First-principles data

Calculations on hydrogen interstitial defect in a-Ga-Zn-O, Ga/Zn = 5/1 (174-atom sample no. 6) with r²SCAN + transition-state theory (remark: a learned potential made the glass; the activation energy is too high, to judge by measurements) yield a log10 of the diffusivity's Arrhenius prefactor in cm²/s (charge +1, 100 to 400 °C) of -0.7.

Calculations on oxygen vacancy in amorphous indium–gallium–zinc oxide (In:Ga:Zn atomic ratio 3:2:1) (174-atom sample no. 3) with HISS + transition-state theory with r²SCAN prefactors (remark: a learned potential made the glass; not checked against measurements; corrected for the glass's own relaxation) yield a log10 of the diffusivity's Arrhenius prefactor in cm²/s (charge +2, 100 to 400 °C) of -1.7.

With HISS + transition-state theory with r²SCAN prefactors, we obtain for hydrogen interstitial defect in a-In-Ga-O, In/Ga = 1/1 (180-atom sample no. 8) (remark: a learned potential made the glass; the activation energy is too high, to judge by measurements) a log10 of the diffusivity's Arrhenius prefactor in cm²/s (charge +1, 100 to 400 °C) of -0.6.